First-principles data

α-cristobalite SiO2(101) with 4.9 single silanols per nm², band of the Si-O stretch of OH bonded to Si (2 modes per cell) at the reacting site after the step Ge-O-H* + Hf(NMe2)4 → Ge-O-Hf(NMe2)3* + HNMe2 (earlier: GeCl4 binds at O-H and loses Cl as HCl, then H2O replaces the grafted group's Cl with OH, releasing HCl (three times)), 1.6 nm² cell by r2SCAN+rVV10 (remark: such values missed their lab check in r2SCAN+rVV10; the product may have lower forms) → harmonic wavenumber (intensity-weighted mean) 943 cm-1, harmonic wavenumber with D in place of H 934 cm-1
gallium zinc oxide (amorphous, 5 Ga per 1 Zn), O atom (bonded to 3 Ga; 2.80 Å from the defect) at interstitial H (charge -1; as a hydroxyl; nearest metals Ga at 2.4 Å, Ga at 2.5 Å, Ga at 2.5 Å, Ga at 2.7 Å and Ga at 2.9 Å) by r2SCAN meta-GGA (remark: such values missed their lab check; a learned potential made the glass; metals trap two of the electrons; includes a lasting rearrangement of the glass) → quadrupole coupling C_Q of ¹⁷O 5.52 MHz, field-gradient asymmetry η 0.39